First-principles data

Q: What does vdW-DF-cx give for Ta2Se4S [Cm, no. 8]?
A: The D(E) averaged from about 0.4 eV below to about 0.4 eV above EF is 0.351 states/eV per atom.

Q: What does GGA-PBE give for rock salt TaC [Fm-3m, no. 225]?
A: The D(E) averaged from about 0.4 eV below to about 0.4 eV above EF is 0.303 states/eV per atom.

Task: estimate the GGA-PBEsol result for Ni2AgSn [R-3m, no. 166] (ε_biaxial = +1.6%, strain plane (111)).
Answer: D(E) averaged from about 0.4 eV below to about 0.4 eV above EF 0.622 states/eV per atom

Q: What does RPBE give for strontium replacing potassium (Sr_K) in KBi2 [I4_1/amd, no. 141] (1-in-8 doping, with +3.6% equibiaxial strain parallel to (001)) (remark: doubtful)?
A: The D(E) averaged from about 0.4 eV below to about 0.4 eV above EF is 0.458 states/eV per atom.

Task: estimate the GGA-PBEsol result for a neutral Br vacancy in ScV2N2Br [P-6m2] (24-atom cell).
Answer: D(E) averaged from about 0.4 eV below to about 0.4 eV above EF 0.765 states/eV per atom, degree of spin polarisation around EF 9.95 %, net spin magnetisation per cell 5.731 μ_B and maximum atom-resolved spin moment 0.966 μ_B

Q: What does GGA-PBEsol give for Co3Ir [Pm-3m]?
A: The D(E) averaged from about 0.4 eV below to about 0.4 eV above EF is 1.554 states/eV per atom, the degree of spin polarisation around EF is -5.42 %, the isotropic shear modulus μ (Hill approximation) is 154.1 GPa, the Hill Young's modulus EH is 376.9 GPa, the maximum atom-resolved spin moment is 1.049 μ_B and the Hill-averaged Poisson ratio is 0.223.

Q: What does r²SCAN give for ordered Hf0.4Ti0.6N [I4/mmm, no. 139]?
A: The D(E) averaged from about 0.4 eV below to about 0.4 eV above EF is 0.385 states/eV per atom.

Task: estimate the r2SCAN+rVV10 result for gold replacing palladium (Au_Pd) (next to 2 Pd, 2 Pt and 6 Si) in PtPd2NiSi4 [Pm, no. 6] (dopant: Au, 25%).
Answer: D(E) averaged from about 0.4 eV below to about 0.4 eV above EF 0.280 states/eV per atom

Q: What does GGA-PBEsol give for lanthanum replacing cadmium (La_Cd) in Cu3Au-type CdPt3 (1 out of 8)?
A: The D(E) averaged from about 0.4 eV below to about 0.4 eV above EF is 0.770 states/eV per atom.

Q: What does r²SCAN give for bromine replacing tellurium (Br_Te) in PdTeSe [P3m1, no. 156] (1 out of 9)?
A: The D(E) averaged from about 0.4 eV below to about 0.4 eV above EF is 0.410 states/eV per atom.

Q: What does AM05 give for Ag4Li3Zn [Im-3m, no. 229]?
A: The D(E) averaged from about 0.4 eV below to about 0.4 eV above EF is 0.286 states/eV per atom.

Task: estimate the r²SCAN result for the neutral nickel vacancy (V_Ni) in Ru3Ni [P-6m2, no. 187] (biaxially strained by +1% in the (0001) plane, cell of 36 atoms).
Answer: D(E) averaged from about 0.4 eV below to about 0.4 eV above EF 1.020 states/eV per atom

Task: estimate the PBE+D3(BJ) result for aluminum replacing tin (Al_Sn) in HfSnS4 [C2/m, no. 12] (dopant: Al, 25%) (remark: doubtful).
Answer: D(E) averaged from about 0.4 eV below to about 0.4 eV above EF 0.221 states/eV per atom

Q: What does WC give for germanium replacing aluminum (Ge_Al) (4-fold site) in RuCoAl4 [R-3m, no. 166] (dopant: Ge, 25%)?
A: The D(E) averaged from about 0.4 eV below to about 0.4 eV above EF is 0.516 states/eV per atom.

Task: estimate the LAK result for arsenic replacing silicon (As_Si) in Co3NiSi8 [Pm-3m, no. 221] (dopant: As, 12.5%).
Answer: D(E) averaged from about 0.4 eV below to about 0.4 eV above EF 0.242 states/eV per atom

Q: What does GGA-PBEsol give for Al substituting for Zn in TiPdCdZn [Pmm2] (25% Al)?
A: The D(E) averaged from about 0.4 eV below to about 0.4 eV above EF is 0.733 states/eV per atom.

Q: What does r2SCAN+rVV10 give for TaWS4 [P-6m2, no. 187]?
A: The D(E) averaged from about 0.4 eV below to about 0.4 eV above EF is 0.336 states/eV per atom.

Task: estimate the PW91 result for the neutral rhodium vacancy (V_Rh) in Al2Rh [P4/mmm, no. 123] (supercell of 24 atoms).
Answer: D(E) averaged from about 0.4 eV below to about 0.4 eV above EF 0.393 states/eV per atom

Q: What does r²SCAN give for the neutral boron vacancy (V_B) in CaB3C3 [R3m, no. 160] (supercell of 28 atoms)?
A: The D(E) averaged from about 0.4 eV below to about 0.4 eV above EF is 0.177 states/eV per atom.

Q: What does GGA-PBEsol give for O substituting for N in Ti3CN2 [P-3m1] (1 in 8)?
A: The D(E) averaged from about 0.4 eV below to about 0.4 eV above EF is 0.385 states/eV per atom.

Q: What does optB88-vdW give for ordered Hf0.25Ti0.75N [C2/m, no. 12]?
A: The D(E) averaged from about 0.4 eV below to about 0.4 eV above EF is 0.413 states/eV per atom.

Task: estimate the GGA-PBEsol result for a neutral O vacancy (site 1 of 3) in V6O7F5 [Amm2] (36-atom cell).
Answer: D(E) averaged from about 0.4 eV below to about 0.4 eV above EF 0.573 states/eV per atom, degree of spin polarisation around EF 78.33 %, net spin magnetisation per cell 20.02 μ_B and maximum atom-resolved spin moment 1.560 μ_B

Task: estimate the GGA-PBE result for silicon replacing cobalt (Si_Co) in NiCo2S4 [I4_1/amd, no. 141] (1 out of 8).
Answer: D(E) averaged from about 0.4 eV below to about 0.4 eV above EF 0.575 states/eV per atom

Task: estimate the DFT-LDA result for Cu3Sn [P63/mmc].
Answer: D(E) averaged from about 0.4 eV below to about 0.4 eV above EF 0.277 states/eV per atom